First-principles data

With r2SCAN, we obtain for Li₅GaS₄ in P2₁/m a calculated direct band gap of 3.66 eV.

With HSE06, we obtain for BaSeO₃ in Pnma an optical permittivity ε_opt of 3.08, an optical index n of 1.76, an optical birefringence of 0.053, a sub-gap reflectivity R of 0.075 and an electronic polarizability of 8.56 Å³ per formula unit.

With r2SCAN+rVV10, we obtain for Sr₃BiAs in Pmmn a calculated direct band gap of 1.14 eV and a bandgap calculated with spin–orbit coupling (SOC) of 0.78 eV.

With r2SCAN+U, we obtain for Mn₂FeNbO₆ in R3 (temp. 600 K) a percentage ratio of third-order to harmonic forces under classical thermal sampling of 23, a percentage of the inverse lifetime of heat-carrying phonons due to four-phonon collisions of 13 and a 100 × κC/(κP + κC) of 28.